First-principles data

Q: What does MACE-MPA-0 (machine-learned potential) give for MnRuAs4 (P2/m)?
A: The enthalpy of formation is -0.3 eV per atom.

Task: estimate the optB88-vdW result for Pt2YLa (Amm2).
Answer: enthalpy of formation -1.3 eV per atom

Q: What does DFT-r2SCAN give for SrH2PbO2BrCl (Cm)?
A: The enthalpy of formation is -1.8 eV per atom.

Task: estimate the RPA@r²SCAN result for WGe2 (I4/mmm).
Answer: enthalpy of formation 0.1 eV per atom

Q: What does r²SCAN+D3(BJ)-ATM+SOC give for AlMgAu6 (Fm-3m)?
A: The enthalpy of formation is -0.3 eV per atom.

Task: estimate the PET-OMat-S (machine-learned potential) result for Na2GeBr2Cl2 (Cmmm).
Answer: enthalpy of formation -1.4 eV per atom

Task: estimate the r²SCAN+D3(BJ) result for Sn2SSe3 (Pmn21).
Answer: enthalpy of formation -0.5 eV per atom

Task: estimate the DFT-PBEsol result for Ca2ScN3 (Immm).
Answer: enthalpy of formation -0.9 eV per atom

Task: estimate the DFT (LDA) result for Mg6Ga2N (Fm-3m).
Answer: enthalpy of formation -0.3 eV per atom

Task: estimate the DFT-PBEsol result for Sn2NiCaGe (I4mm).
Answer: enthalpy of formation -0.4 eV per atom

Task: estimate the RPA@r²SCAN result for Al2Ni (Immm).
Answer: enthalpy of formation -0.4 eV per atom

Task: estimate the mBEEF result for ZnCu2Ni (Fm-3m).
Answer: enthalpy of formation 0.0 eV per atom

Task: estimate the MACE-MPA-0 (machine-learned potential) result for KH3N3C3O3Cl (R3m).
Answer: enthalpy of formation -1.0 eV per atom

Q: What does AM05 give for Ag2SrBaTe2F2 (P4mm) (remark: doubtful: it includes the strain energy of another functional's geometry)?
A: The enthalpy of formation is -1.9 eV per atom.

Q: What does SCAN+rVV10 give for CuCoP (F-43m)?
A: The enthalpy of formation is -0.2 eV per atom.

Q: What does DFT (LDA) give for Al2S2Te (I41md) (remark: doubtful: it includes the strain energy of another functional's geometry)?
A: The enthalpy of formation is -1.0 eV per atom.

Task: estimate the DFT-HSE06 result for CsFrBr2Cl2 (P-1).
Answer: enthalpy of formation -1.4 eV per atom

Q: What does DFT (LDA) give for TiCdCu2S2Se2 (Fmm2)?
A: The enthalpy of formation is -0.7 eV per atom.

Q: What does DFT-PBEsol give for InFe5 (P-3m1)?
A: The enthalpy of formation is 0.1 eV per atom.

Task: estimate the PBEsol+D3(BJ) result for AgHg2InS4 (Cm) (remark: doubtful: it includes the strain energy of another functional's geometry).
Answer: enthalpy of formation -0.3 eV per atom

Q: What does DFT (LDA) give for PdSiS3 (C2/m) (remark: doubtful: it includes the strain energy of another functional's geometry)?
A: The enthalpy of formation is -0.6 eV per atom.

Q: What does DFT-PBEsol give for KSeO2H (P2_1/m)?
A: The enthalpy of formation is -0.9 eV per atom.

Q: What does RPA@r²SCAN give for TaMoTiSe6 (P3m1)?
A: The enthalpy of formation is -0.8 eV per atom.

Q: What does DFT-r2SCAN give for AlZn2Nb (P4/mmm)?
A: The enthalpy of formation is -0.3 eV per atom.